Calculated properties

a-Ta$_{0.86}$Nb$_{0.14}$O$_{2.5}$; r²SCAN+rVV10 (remark: a learned potential made the glass; this method failed its lab check; its conductivities tend to be low); Allen–Feldman thermal conductivity κ$_{AF}$ at T = 600 K: 0.809 W/mK
a-Nb$_2$O$_5$-La$_2$O$_3$-HfO$_2$ (30.4 mol% La$_2$O$_3$ and 26.1 mol% HfO$_2$, balance Nb$_2$O$_5$); r²SCAN+rVV10 (remark: a learned potential made the glass; this method failed its lab check; its conductivities tend to be low); Allen–Feldman thermal conductivity κ$_{AF}$ at T = 600 K: 0.851 W/mK